Calculated properties

When MnCuAu$_{2}$ [I4/mmm] is calculated with r2SCAN meta-GGA, the lightness (L*) is 81, the redness (a*) is 2, the CIELAB b* is 0.00 and the CIE 1976 a,b chroma is 2.